Task: estimate the HSE06 (relaxed in HSE06) result for an O vacancy in amorphous In-W oxide (In:W = 5:1) (remark: a learned potential made the glass; probably too shallow; leaves out levels buried in the valence band).
Answer: scatter (standard deviation) over sites of the occupied Kohn-Sham defect level, q = 0 0.36 eV